{"compound": "C₁₅H₁₃Cl₄N₃Zn", "space_group": "#44", "method": "r²SCAN+rVV10", "average QTAIM atomic volume of N [Å^3]": 13.0, "average QTAIM atomic volume of H [Å^3]": 5.5, "average QTAIM atomic volume of Zn [Å^3]": 12.2, "average QTAIM atomic volume of C [Å^3]": 11.1, "average QTAIM atomic volume of Cl [Å^3]": 32.9}